We ran r2SCAN with the coupling to phonons on Heusler ScPd2In and found that its r2SCAN electronic specific heat coefficient γ, including any spin-orbit correction is 6.51 mJ/(mol K²).
When cherepanovite (RhAs) is calculated with r2SCAN with the coupling to phonons, the r2SCAN electronic specific heat coefficient γ, including any spin-orbit correction is 2.83 mJ/(mol K²).
We ran r2SCAN on rhombohedral PbNi2InO6 (R3) and found that its smallest principal plasma frequency is 1.99 eV, its plasma frequency maximized over polarization directions is 2.30 eV, its plasma energy along the a direction is 1.99 eV, its plasma frequency for light polarized along b is 1.99 eV, its plasma frequency for light polarized along c is 2.30 eV and its square root of the Fermi-surface average of v_F² is 3.29 10⁵ m/s.
We ran HISS on rhombohedral Mo3N2 (R-3m) and found that its band gap calculated with HISS is 0.00 eV.
We ran r2SCAN+rVV10 on the (310) facet of cubic In3GaSb4 (P-43m) and found that its γ_surf is 0.5 J m⁻².
When the (100) surface of ErNiSn4 (Cmmm) (no spin) is calculated with r2SCAN, the γ_surf is 0.7 J m⁻².
When cubic KOsO3 is calculated with HSE06, the computed electronic band gap is 1.7 eV.
We ran r2SCAN+rVV10 on monoclinic MgP2 (C2/m) and found that its density is 2.37 g/cm3, its energy relative to competing phases is 302 meV/atom, its cohesive energy is 3.20 eV atom⁻¹ and its DOS(E_F) is 0.24 per eV per atom.